## Ni3P (#1)
OFR2 results
DOS near EF (about ±0.4 eV): 0.647 states/eV per atom

## Ru15Rh (#38), neutral Rh(Ru) (site 11 of 11), 48-atom supercell
r²SCAN results
DOS near EF (about ±0.4 eV): 0.806 states/eV per atom